{"formula": "adsorbed CH3CCHC(C)O on Mo(321)", "xc": "rev-vdW-DF2", "closest C(ads)–Mo(surf) contact [Å]": 2.09, "closest O(ads)–Mo(surf) contact [Å]": 2.07, "closest H(ads)–Mo(surf) contact [Å]": 2.12, "longest C–C bond in the adsorbed species [Å]": 1.54, "C-O bond length of the adsorbed species [Å]": 1.39}